We ran r2SCAN on NbMnFeSi in #216 and found that its ⟨V_Bader⟩(Nb) is 12.2 Å^3, its ⟨V_Bader⟩(Mn) is 11.3 Å^3, its ⟨V_Bader⟩(Fe) is 11.9 Å^3 and its ⟨V_Bader⟩(Si) is 13.4 Å^3.
When Ru₄Ir₃ in #176 is calculated with r2SCAN, the imaginary part of the dielectric constant due to interband transitions at 3 eV is 30 and the imaginary part of the dielectric constant due to interband transitions at 5 eV is 8.7.
We ran r2SCAN on TaNi₂Ir in #38 and found that its bulk modulus B_0 is 276 GPa.
We ran r²SCAN+rVV10 on C7H8MnO7 in P3221 and found that its ⟨V_Bader⟩(Mn) is 10.1 Å^3, its ⟨V_Bader⟩(H) is 3.5 Å^3, its ⟨V_Bader⟩(C) is 9.6 Å^3 and its ⟨V_Bader⟩(O) is 16.9 Å^3.
We ran r2SCAN on Rb₂KAgF₅ in #12 and found that its Ag–F nearest-neighbor distance is 2.05 Å, its K–F nearest-neighbor distance is 2.72 Å and its Rb–F nearest-neighbor distance is 2.74 Å.
We ran r2SCAN on LiAuCm₄O₈ in #65 and found that its electron effective mass for density of states calculations is 3.4 m₀, its effective density of states in the conduction band at room temperature is 1.6e+20 per cm³, its spacing of the two lowest conduction bands in the spin channel of the CBM is 2.06 eV, its effective mass of holes is 2.7 m₀, its valence band DOS mass is 5.3 m₀ and its effective density of states at the valence band edge at room temperature is 3e+20 per cm³.
We ran r2SCAN on Zr₄V₄Ni₃Ru in #38 and found that its zz component of the Ru electric-field-gradient tensor in its principal axis system is -4.88 ×10²¹ V/m², its asymmetry parameter η of the Ru EFG tensor is 0.88, its Ru NQCC (absolute value) is 54.2 MHz and its max. NQR freq. (Ru) is 14.6 MHz.
We ran r2SCAN on Y2Mg2In in Cmmm and found that its ΔH_f is -0.3 eV per atom.
We ran r2SCAN on SrCa5 in Amm2 and found that its mean atomic volume is 45 A^3/atom.
We ran r2SCAN on ZrNbAl in #139 and found that its reflectance at 450 nm is 53 %, its reflectance at 550 nm is 49 %, its reflectance at 633 nm is 52 % and its reflectance at 650 nm is 52 %.
We ran r2SCAN on LaMgZn₂Ge₂ in #164 and found that its ΔH_f is -0.5 eV per atom.
We ran r²SCAN+U on Na₄CoO₄ in #2 and found that its zz component of the Co electric-field-gradient tensor in its principal axis system is -3.06 ×10²¹ V/m², its asymmetry parameter η of the Co EFG tensor is 0.42, its Co NQCC (absolute value) is 31.1 MHz and its max. NQR freq. (Co) is 6.54 MHz.